Simulation summary

Compound & Symmetry & Theory & Result & experimental value \\
\hline
AgNiF3 & Cmcm & r²SCAN & density ρ 6.18 g/cm3; decomposition energy (negative if stable) 6 meV per atom; crystal binding energy relative to isolated atoms 3.84 eV atom⁻¹ & - \\
Bi2TeS2 & R3m & r2SCAN+rVV10 & density ρ 7.03 g/cm3; decomposition energy (negative if stable) 21 meV per atom; crystal binding energy relative to isolated atoms 3.13 eV atom⁻¹ & - \\
orthorhombic CaGe2O5 & - & SCAN & density ρ 5.06 g/cm3 & CaGe2O5 (phase not stated): density 4.86 g/cm³ \\
LiV4O10 & C2/m & r²SCAN & density ρ 3.23 g/cm3; decomposition energy (negative if stable) 27 meV per atom; crystal binding energy relative to isolated atoms 5.76 eV atom⁻¹; Fermi-level density of states 0.14 per eV per atom & - \\